Calculated properties

r2SCAN molecular dynamics run on fluorinated monoclinic HfO2(-111), with 18.3 F per nm², recoil ejection of HfF from the surface, kick along the outward normal to the group HfF as a whole with ligands that it shared with its neighbours, which has 4 Hf-O, 3 Hf-F and 1 F-Hf bonds to the surface and whose Hf lies 2.72 Å below the highest atom, 1.31 nm² cell at 0 K, one trajectory after a recoil of 22.25 eV, the departing fragment being the kicked atoms with any ligands that hung on them, less any that have broken away (remark: may be off, as the trajectory didn't conserve energy well) finished: retarding force on the leaving fragment at 247.39 fs = 4.88 eV/Å, retarding force on the leaving fragment at 285.38 fs = 1.11 eV/Å, retarding force on the leaving fragment at 327 fs = 0.57 eV/Å, retarding force on the leaving fragment at 367.49 fs = 3.42 eV/Å
LAK on r2SCAN geometries run on non-crystalline In–Ga–Zn oxide with [In]:[Ga]:[Zn] = 1:4:1, In atom (bonded to 5 O; 2.41 Å from the defect) at interstitial H (charge -1; as a hydroxyl; nearest metals Ga at 2.4 Å, In at 2.4 Å, Ga at 2.5 Å, Zn at 2.6 Å and Ga at 2.7 Å) (remark: such values missed their lab check, which had only other elements; a learned potential made the glass; metals trap two of the electrons, and in HSE06 such forms are almost never as stable as charge +1) finished: ¹¹⁵In NMR quadrupolar coupling parameter C_Q = 216 MHz
optB88-vdW//rev-vdW-DF2 run on elementary step SiH2I2* → SiH2I* + I* on CoSi2(111) (Si termination) with PF3 pre-adsorbed at 1.8 per nm², 1.12 nm² cell (remark: not checked against measurements) finished: ΔE of reaction with adsorbates at infinite separation = -0.89 eV
HISS run on 4H-SiC, O-H pair (O_C–H_i), on the hexagonal site of C, net spin 0 μB at charge +3 and 1 μB at charge +2 (remark: one charge is never the lowest (negative U); the pair isn't bound at some charges; this method missed its lab check) finished: (2+/3+) level relative to the valence band maximum = 1.74 eV, (2+/3+) level's depth below the conduction band minimum = 1.94 eV
LAK on r2SCAN geometries run on non-crystalline In–Ga–Zn oxide with [In]:[Ga]:[Zn] = 4:1:1, O atom (bonded to 3 In and 1 Ga at 1.87 to 2.41 Å), defect-free, quenched sample 6 (remark: such values missed their lab check; a learned potential made the glass) finished: nuclear quadrupole coupling constant C_Q of ¹⁷O = 3.13 MHz
r2SCAN ΔSCF run on sapphire (Al2O3), Mg-Si pair (Mg_Al–Si_Al), charge 0, atom: O with 1 Si at 1.84 Å, 2 Al at 1.84 to 1.89 Å and 1 Mg at 2.11 Å, 1.8 Å from the defect (remark: such values missed their lab check) finished: O 1s core-level shift relative to the perfect crystal = 0.12 eV, initial-state term of ΔEB(O 1s) (defective minus perfect crystal) = 0.14 eV, final-state contribution to the O 1s core-level shift relative to the perfect crystal = -0.02 eV
HSE06-D3(BJ)//r2SCAN+rVV10 run on amorphous InGaZnO4 with 6.9×10¹⁴ OH/cm², reaction O-HfCl3* + H2O → O-HfCl2(OH)* + HCl (co-reactant's ligand exchange; following O-H* + HfCl4 → O-HfCl3* + HCl; the grafted Hf is bonded to one O and one OH of the surface), 1.16 nm² cell (remark: r2SCAN+rVV10 missed its lab check on barriers; a higher saddle may lie on the way; one patch of a glass that a learned potential made; other bonds change too; the reference surface relaxed to a lower form; the saddle may be that of another motion) finished: activation barrier relative to the adsorbed state = 1.28 eV, energy of the transition state above the separated reactants = 0.20 eV, energetic span of the reaction path, desorption included (largest rise from any state to a later one) = 1.54 eV
LAK ΔSCF on r2SCAN geometries run on amorphous InGaO_x (In/Ga = 2/1), O atom (neighbours Ga at 2.10 Å (which has 5 O), In at 2.13 Å (6 O), In at 2.15 Å (6 O), In at 2.22 Å (6 O)), defect-free, quenched sample 5 (remark: not checked against measurements; a learned potential made the glass) finished: O 1s XPS binding energy shift vs. the mean over O atoms in the defect-free film = -0.28 eV